According to r2SCAN+D3(BJ), tetragonal Li2HgTe2 in I4/mmm has a strong-absorption onset (α = 10 μm⁻¹) of 2.596 eV, a reflectivity at 589 nm of 24.62 %, a refractive index at a wavelength of 589 nm of 2.952, an optical extinction coefficient at a wavelength of 589 nm of 0.216, a refractive index at a wavelength of 193 nm of 1.528 and an optical extinction coefficient at a wavelength of 193 nm of 2.050.

At the AM05 level, trigonal Zr3Al3Si2C4 in P-3m1 (in the unit cell of Ti3Al3Si2C4) shows a DOS within ~0.4 eV of EF of 0.293 states/eV per atom.